First-principles data

## 3C-SiC (F-43m), Pb on C's site, neutral, 1e20 defects/cm³
HSE06 (partly with r2SCAN force constants) + T-matrix and Boltzmann transport results
remark: the same calculation in r2SCAN missed its lab check
mean phonon-defect scattering rate from the force-constant change alone (2 THz): 0.11 ns⁻¹
mean phonon-defect scattering rate from the force-constant change alone (3 THz): 0.64 ns⁻¹
mean phonon-defect scattering rate from the force-constant change alone (4 THz): 2.6 ns⁻¹
mean phonon-defect scattering rate from the force-constant change alone (6 THz): 29 ns⁻¹
mean phonon-defect scattering rate from the force-constant change alone (8 THz): 200 ns⁻¹
mean phonon-defect scattering rate from the force-constant change alone (12 THz): 110 ns⁻¹